Compound; Symmetry; System; Functional; Remark; Result
CuAlSi2As4; I-4; -; r2SCAN; -; "ρ 4.40 g/cm^3; decomposition energy (negative if stable) -7 meV atom⁻¹; cohesion energy 3.78 eV atom⁻¹"
Cu₃Ti₂Nb₂O₁₂ (copper titanium niobium oxide); Pn3̄, no. 201; -; r²SCAN+U; -; formation energy -2.39 eV atom⁻¹
SiTeS; P1̄, no. 2; -; G0W0@r²SCAN (with r²SCAN's spin-orbit coupling added); -; "calculated lowest direct G₀W₀ quasiparticle gap including SOC 3.17 eV; calculated Eg,dir − Eg (G0W0+SOC) 0.00 eV"
Na₃Y₄AgSe₆S₂; R3̄m, no. 166; -; evGW0; -; calculated VBM–CBM gap 3.46 eV
Y₂BiO₂ (yttrium bismuth oxide); I4/mmm, no. 139; -; r²SCAN+rVV10; -; "rigidity modulus 38 GPa; Young's modulus (Y) 99 GPa"
Mg₂Zr₆N₉ (magnesium zirconium nitride); C2/m, no. 12; -; r2SCAN; -; "ρ 5.70 g/cm^3; decomposition energy (negative if stable) 28 meV atom⁻¹; cohesion energy 6.45 eV atom⁻¹; DOS at the Fermi level 0.18 per eV per atom"
Pt2Ge; I4/mmm; (111) surface; r2SCAN; -; specific surface energy 1.36 J m⁻²
Lu₂Sc₃O₇ (lutetium scandium oxide); C2/m, no. 12; (311̄) face; PBEsol; -; specific surface energy 1.23 J m⁻²
LiMg₄CoF₁₂ (lithium magnesium cobalt fluoride); P2₁/m, no. 11; -; r2SCAN; -; calculated VBM–CBM gap 2.54 eV
AuSn₃Se₂ (gold tin selenide); I4/mmm, no. 139; -; r²SCAN+rVV10; -; "ρ 7.97 g/cm^3; decomposition energy (negative if stable) 44 meV atom⁻¹; cohesion energy 3.59 eV atom⁻¹; DOS at the Fermi level 0.27 per eV per atom"
Rb₂PrTe₂Br(011̄2) surface; P3̄m1, no. 164; against: GaAs; r²SCAN+rVV10; 4f levels left out; "VBM depth below vacuum (semi-local functional) 4.57 eV; EA (semi-local DFT) 2.77 eV"
ZrTaRu₂ intermetallic; Fm3̄m, no. 225; -; r2SCAN; -; "ρ 11.98 g/cm^3; decomposition energy (negative if stable) 57 meV atom⁻¹; cohesion energy 7.08 eV atom⁻¹; DOS at the Fermi level 0.74 per eV per atom"
YAgTe₂ (yttrium silver telluride); P4̄2₁m, no. 113; neutral Ag vacancy defect; r2SCAN; -; vacancy-induced Δμ_tot 0.00 μ_B
Sr3La3Sc3Ge2SiO18; P3; (10-10) surface; r2SCAN; -; specific surface energy 1.34 J m⁻²
Cd₇Zn₂₄GaPTe₃₁; R3m, no. 160; -; HSEsol; -; formation energy -0.55 eV atom⁻¹
Y₂BiSbO₇; C222₁, no. 20; -; HSE06; -; calculated minimum direct band gap 4.29 eV
Cd₆ZnSb₂Te₄(016) surface; C2, no. 5; -; r²SCAN+rVV10; -; specific surface energy 0.40 J m⁻²
Ti₄AlPbC₂ (titanium aluminum lead carbide); P6₃/mmc, no. 194; -; r2SCAN; -; atomic volume 14.8 Å3/atom
Ag12Ti5SnS18; P21; Cl on S's site; derived from HSE06, and from the study of a defect (r²SCAN+rVV10, against HSE06's band edges); -; formation energy of the donor in its ionized state for EF at the bottom of the conduction band 0.82 eV
CaCu3O4; Pm-3n; -; r²SCAN+U, at 300 K with vibrations; -; finite-temperature volume V at 300 K (r²SCAN+U, vibrations included) 10.85 Å3/atom
corundum-type Mg4Ta2O9; P-3c1; (0001) surface; G0W0@r²SCAN, with the vacuum from r²SCAN; -; "ionisation potential of the most stable crystal face from one-shot GW 7.14 eV; G0W0 electron affinity of the most stable surface 0.19 eV"
PrIF₂; R3̄m, no. 166; -; HSE06; 4f levels left out; calculated VBM–CBM gap 4.76 eV
TaSeS; Pnma; no spin; r²SCAN+rVV10; -; atomic volume 20.9 Å3/atom
Nb₂CN; I4₁/amd, no. 141; -; r2SCAN; -; formation energy -0.90 eV atom⁻¹